Calculated properties

With harmonic transition-state theory on r2SCAN+rVV10//rev-vdW-DF2, we obtain for the reaction Ru(C2H5)Cp(CO)2* → Ru(C2H4)Cp(CO)2* + H* on Ru(0001) precovered with 1.9 (Cp) per nm² (1.59 nm² cell) (remark: the same calculation in rev-vdW-DF2 missed its lab check on clean surfaces' barriers; may be too fast, as any rise to the separated fragments isn't counted) a log10 of the rate constant of the forward reaction in s⁻¹ at 200 °C of 4.7, a log10 of the rate constant of the forward reaction in s⁻¹ at 300 °C of 6.1, a log10 of the rate constant of the forward reaction in s⁻¹ at 400 °C of 7.2 and a log10(reaction probability per collision from the gas) at 300 °C, site blocking by the layer ignored of 0.0.

With harmonic transition-state theory on RPBE//rev-vdW-DF2, we obtain for ring C–H scission of adsorbed ethylcyclopentadiene to adsorbed EtCp and H on the (111) face of Rh (EtCpH: 1-ethylcyclopentadiene) a log10 of the rate constant of the forward reaction in s⁻¹ at 200 °C of 10.5, a log10 of the rate constant of the forward reaction in s⁻¹ at 300 °C of 11.0, a log10 of the rate constant of the forward reaction in s⁻¹ at 400 °C of 11.4, a log10 of the reverse rate constant in s⁻¹ at 300 °C, per site at unit coverages of 5.2 and a common logarithm of the reaction probability per molecule striking the surface from the gas at 300 °C of -3.5.

With harmonic transition-state theory on r2SCAN+rVV10//rev-vdW-DF2, we obtain for surface decomposition of MoO2Cl* to MoOCl* + O* on the Si termination of tetragonal-phase MoSi2(112) (remark: the same calculation in rev-vdW-DF2 missed its lab check on barriers; the surface itself rearranges; the saddle has no imaginary mode on a rigid slab) a log10 of the rate constant of the forward reaction in s⁻¹ at 200 °C of 1.4, a log10 of the rate constant of the forward reaction in s⁻¹ at 300 °C of 3.4 and a log10 of the rate constant of the forward reaction in s⁻¹ at 400 °C of 4.7.

Calculations on 1,3-cyclohexadiene dissociation (C6H8* → cyclo-CCHCH2CH2CHCH* + H*) on Co(0001) (chd: 1,3-cyclohexadiene) with harmonic transition-state theory on RPBE//rev-vdW-DF2 yield a log10 of the rate constant of the forward reaction in s⁻¹ at 200 °C of 7.3, a log10 of the rate constant of the forward reaction in s⁻¹ at 300 °C of 8.4, a log10 of the rate constant of the forward reaction in s⁻¹ at 400 °C of 9.1, a log10 of the reverse rate constant in s⁻¹ at 300 °C, per site at unit coverages of 9.3 and a common logarithm of the reaction probability per molecule striking the surface from the gas at 300 °C of -9.6.

Calculations on the dissociation of adsorbed CH2CH2CCCHCHC into adsorbed CHCH2CCCHCHC and H on Ir(211) with harmonic transition-state theory on RPBE//rev-vdW-DF2 yield a log10 of the rate constant of the forward reaction in s⁻¹ at 200 °C of 11.2, a log10 of the rate constant of the forward reaction in s⁻¹ at 300 °C of 11.5, a log10 of the rate constant of the forward reaction in s⁻¹ at 400 °C of 11.8 and a log10 of the reverse rate constant in s⁻¹ at 300 °C, per site at unit coverages of 7.3.

With harmonic transition-state theory on r2SCAN+rVV10//rev-vdW-DF2, we obtain for the elementary step *ZnBr → *Zn + *Br on Mo(110) (remark: the same calculation in rev-vdW-DF2 missed its lab check on barriers) a log10 of the rate constant of the forward reaction in s⁻¹ at 200 °C of 11.5, a log10 of the rate constant of the forward reaction in s⁻¹ at 300 °C of 11.7, a log10 of the rate constant of the forward reaction in s⁻¹ at 400 °C of 11.8 and a log10 of the reverse rate constant in s⁻¹ at 300 °C, per site at unit coverages of 6.4.

With harmonic transition-state theory on RPBE//rev-vdW-DF2, we obtain for the reaction Rh(acac)2* → Rh(acac)* + acac* on Si-terminated MnP-type RhSi(011) (axes b < a < c) (acac: acetylacetonate) a log10 of the rate constant of the forward reaction in s⁻¹ at 200 °C of 8.9, a log10 of the rate constant of the forward reaction in s⁻¹ at 300 °C of 9.5, a log10 of the rate constant of the forward reaction in s⁻¹ at 400 °C of 10.0 and a log10 of the reverse rate constant in s⁻¹ at 300 °C, per site at unit coverages of 10.5.

Calculations on the surface reaction CH3OH_ads → CH3_ads + OH_ads on TaSi2(10-12), Si termination with harmonic transition-state theory on rev-vdW-DF2 (remark: this method missed its lab check on barriers; a structure isn't fully relaxed; a lower path, on which other bonds change too, may exist) yield a log10 of the rate constant of the forward reaction in s⁻¹ at 200 °C of 3.1, a log10 of the rate constant of the forward reaction in s⁻¹ at 300 °C of 5.0, a log10 of the rate constant of the forward reaction in s⁻¹ at 400 °C of 6.4, a log10 of the reverse rate constant in s⁻¹ at 300 °C, per site at unit coverages of -9.6 and a common logarithm of the reaction probability per molecule striking the surface from the gas at 300 °C of -6.7.

With harmonic transition-state theory on rev-vdW-DF2, we obtain for the reaction AlH2(N(CH3)2)* → AlH(N(CH3)2)* + H* on Al-terminated γ-TiAl(110) (remark: this method missed its lab check on barriers; the saddle is mainly another motion than the bond's breaking) a log10 of the rate constant of the forward reaction in s⁻¹ at 200 °C of 11.7, a log10 of the rate constant of the forward reaction in s⁻¹ at 300 °C of 11.9, a log10 of the rate constant of the forward reaction in s⁻¹ at 400 °C of 12.1, a log10 of the reverse rate constant in s⁻¹ at 300 °C, per site at unit coverages of 7.4 and a common logarithm of the reaction probability per molecule striking the surface from the gas at 300 °C of 0.0.

With harmonic transition-state theory on optB88-vdW//rev-vdW-DF2, we obtain for CH3C_ads → CH3_ads + C_ads on TiSi2(131) (C54 structure, Si/Ti termination, a < b < c) (remark: the same calculation in rev-vdW-DF2 missed its lab check on barriers; the surface itself rearranges) a log10 of the rate constant of the forward reaction in s⁻¹ at 200 °C of -0.1, a log10 of the rate constant of the forward reaction in s⁻¹ at 300 °C of 2.3, a log10 of the rate constant of the forward reaction in s⁻¹ at 400 °C of 4.0 and a log10 of the reverse rate constant in s⁻¹ at 300 °C, per site at unit coverages of 5.6.

With harmonic transition-state theory on RPBE//rev-vdW-DF2, we obtain for the reaction AlBr2* → AlBr* + Br* on Al/Sc-terminated Al3Sc(111) a log10 of the rate constant of the forward reaction in s⁻¹ at 200 °C of 11.6, a log10 of the rate constant of the forward reaction in s⁻¹ at 300 °C of 11.8, a log10 of the rate constant of the forward reaction in s⁻¹ at 400 °C of 11.9 and a log10 of the reverse rate constant in s⁻¹ at 300 °C, per site at unit coverages of 10.2.

Calculations on the SiH2* → SiH* + H* step on the Si-terminated IrSi(011) slab (axes b < a < c) with harmonic transition-state theory on optB88-vdW//rev-vdW-DF2 (remark: the same calculation in rev-vdW-DF2 missed its lab check on barriers; no saddle, as the path falls straight to the products) yield a log10 of the rate constant of the forward reaction in s⁻¹ at 200 °C of 7.1, a log10 of the rate constant of the forward reaction in s⁻¹ at 300 °C of 8.1, a log10 of the rate constant of the forward reaction in s⁻¹ at 400 °C of 8.7 and a log10 of the reverse rate constant in s⁻¹ at 300 °C, per site at unit coverages of 8.9.

With harmonic transition-state theory on rev-vdW-DF2, we obtain for the C2H5* → CH3CH* + H* step on the Si-terminated PtSi(011) slab (axes b < a < c) (remark: this method missed its lab check on barriers) a log10 of the rate constant of the forward reaction in s⁻¹ at 200 °C of -5.1, a log10 of the rate constant of the forward reaction in s⁻¹ at 300 °C of -2.0, a log10 of the rate constant of the forward reaction in s⁻¹ at 400 °C of 0.2 and a log10 of the reverse rate constant in s⁻¹ at 300 °C, per site at unit coverages of 4.5.

Calculations on the reaction AlCl3F* → AlCl3* + F* on Al-terminated Al3Ta(110) with harmonic transition-state theory on RPBE//rev-vdW-DF2 yield a log10 of the rate constant of the forward reaction in s⁻¹ at 200 °C of 10.3, a log10 of the rate constant of the forward reaction in s⁻¹ at 300 °C of 10.8, a log10 of the rate constant of the forward reaction in s⁻¹ at 400 °C of 11.1 and a log10 of the reverse rate constant in s⁻¹ at 300 °C, per site at unit coverages of 10.2.

Calculations on the elementary step cyclo[C(CHCH)CHCHCHCH]* → cyclo[C(CHC)CHCHCHCH]* + H* on the Ni(111) surface with harmonic transition-state theory on RPBE//rev-vdW-DF2 yield a log10 of the rate constant of the forward reaction in s⁻¹ at 200 °C of 7.4, a log10 of the rate constant of the forward reaction in s⁻¹ at 300 °C of 8.4, a log10 of the rate constant of the forward reaction in s⁻¹ at 400 °C of 9.2 and a log10 of the reverse rate constant in s⁻¹ at 300 °C, per site at unit coverages of 8.0.

Calculations on the reaction CH2OH* → CHOH* + H* on Si-terminated Mo3Si(110) with harmonic transition-state theory on r2SCAN+rVV10//rev-vdW-DF2 (remark: the same calculation in rev-vdW-DF2 missed its lab check on barriers) yield a log10 of the rate constant of the forward reaction in s⁻¹ at 200 °C of 3.3, a log10 of the rate constant of the forward reaction in s⁻¹ at 300 °C of 5.0, a log10 of the rate constant of the forward reaction in s⁻¹ at 400 °C of 6.3 and a log10 of the reverse rate constant in s⁻¹ at 300 °C, per site at unit coverages of 9.5.